Calculated properties

Co4 Fe1 Ga1 (C2/m) / PBEsol / volume 11 Å³ per atom
Ruddlesden-Popper barium orthostannate, +1.5% shear strain between [110] and [001] / HSE06 / theoretical smallest direct gap 4.790 eV / energy relative to the unstrained cell 0.537 meV/atom / shear stress 0.696 GPa